Simulation summary

Nb6CoRu5 [C2/m] by DFT (r2SCAN) → mean Bader charge (Nb) 1.07 e, mean Bader charge (Co) -0.63 e, mean Bader charge (Ru) -1.15 e
CaBi<sub>2</sub>F<sub>8</sub> [I4/mmm, No. 139] by r2SCAN shifted to the HSE06 gap → refractive index at 589 nm (across c) 1.70, refractive index at 589 nm (along c) 1.67